First-principles data

formula, case, functional, remark, activation energy for reaction out of the adsorbed state from the Arrhenius equation at 250 °C [eV], log10 of the rate constant from the adsorbed state in s⁻¹ at 250 °C, common logarithm of the rate coefficient for the reverse process (per second) at 250 °C, "log10 of the site-normalized forward reaction rate in s⁻¹ at 250 °C, treating the reaction as irreversible"
amorphous SiO2 with 4.1 Si-CH3 groups/nm², "reaction SiMe3(NMe2) → SiMe3* + NMe2* (opening one of the surface's Si-O bonds; SiMe3(NMe2) = (dimethylamino)trimethylsilane), surface cell area 1.45 nm², p = 10 Pa", transition-state theory on rev-vdW-DF2//r²SCAN+rVV10, this method missed its lab check on sticking probabilities; a higher saddle may lie on the way; an unconfirmed saddle; may include the release of crowding strain; one patch of a glass that a learned potential made; the slab may have a lower form; with estimated vibrations, 1.58, -4.3, 12.3, -12.6